Formula & Space group & Theory & Result \\
\hline
Bi2Te2O7 & C2/m & r²SCAN & elastic modulus c$_{46}$ 0.7 GPa \\
Mg$_6$Rh$_5$In & Immm & r²SCAN & elastic modulus c$_{44}$ 80.5 GPa; elastic modulus c$_{55}$ 49.4 GPa; elastic modulus c$_{66}$ 75.0 GPa \\
Zr$_3$Pd$_4$Bi$_4$ & Pm & r²SCAN & elastic modulus c$_{44}$ 30.4 GPa; elastic modulus c$_{55}$ 32.5 GPa; elastic modulus c$_{66}$ 36.1 GPa; elastic modulus c$_{15}$ -1.2 GPa; elastic modulus c$_{25}$ -16.8 GPa; elastic modulus c$_{35}$ 9.6 GPa \\
C$_{24}$H$_{16}$F$_4$I$_2$N$_2$ & P-1 & r²SCAN+rVV10 & elastic modulus c$_{24}$ -3.2 GPa; elastic modulus c$_{25}$ -9.2 GPa; elastic modulus c$_{26}$ 11.1 GPa; elastic modulus c$_{34}$ -1.7 GPa; elastic modulus c$_{35}$ -3.6 GPa; elastic modulus c$_{36}$ 2.7 GPa \\
CaThBr$_6$ & Pmma & r²SCAN+rVV10 & elastic modulus c$_{44}$ 10.5 GPa; elastic modulus c$_{55}$ 7.2 GPa; elastic modulus c$_{66}$ 19.1 GPa \\
KCrVCl$_6$ & P-31c & r²SCAN+U+rVV10 & elastic modulus c$_{11}$ 55.7 GPa; elastic modulus c$_{12}$ 23.7 GPa; elastic modulus c$_{13}$ 16.2 GPa; elastic modulus c$_{33}$ 22.5 GPa; elastic modulus c$_{44}$ 11.2 GPa; elastic modulus c$_{15}$ 5.1 GPa \\
CsMoO$_2$F$_3$ & Imma & r²SCAN & elastic modulus c$_{11}$ 57.1 GPa; elastic modulus c$_{12}$ 15.0 GPa; elastic modulus c$_{13}$ 16.7 GPa; elastic modulus c$_{22}$ 40.4 GPa; elastic modulus c$_{23}$ 9.1 GPa; elastic modulus c$_{33}$ 36.7 GPa \\
Pd8Al2Sn & C2/m & r²SCAN & elastic modulus c$_{11}$ 202 GPa; elastic modulus c$_{12}$ 138 GPa; elastic modulus c$_{13}$ 115 GPa; elastic modulus c$_{22}$ 216 GPa; elastic modulus c$_{23}$ 146 GPa; elastic modulus c$_{33}$ 230 GPa \\
C$_{14}$H$_{10}$N$_6$ & P-1 & r²SCAN+rVV10 & elastic modulus c$_{45}$ 1.1 GPa; elastic modulus c$_{46}$ -2.7 GPa; elastic modulus c$_{56}$ 0.2 GPa \\
CoPt$_9$Cu$_2$ & P4/mmm & r²SCAN & elastic modulus c$_{11}$ 324 GPa; elastic modulus c$_{12}$ 204 GPa; elastic modulus c$_{13}$ 205 GPa; elastic modulus c$_{33}$ 325 GPa; elastic modulus c$_{44}$ 103 GPa; elastic modulus c$_{66}$ 106 GPa \\
Y$_3$Ir$_2$Si$_4$ & C2/m & r²SCAN & elastic modulus c$_{11}$ 165 GPa; elastic modulus c$_{12}$ 102 GPa; elastic modulus c$_{13}$ 83.6 GPa; elastic modulus c$_{22}$ 202 GPa; elastic modulus c$_{23}$ 106 GPa; elastic modulus c$_{33}$ 174 GPa \\
LaAg3Au & P21/m & r²SCAN & elastic modulus c$_{44}$ 16.2 GPa; elastic modulus c$_{55}$ 29.1 GPa; elastic modulus c$_{66}$ 22.1 GPa; elastic modulus c$_{15}$ 4.6 GPa; elastic modulus c$_{25}$ 6.1 GPa; elastic modulus c$_{35}$ -11.9 GPa \\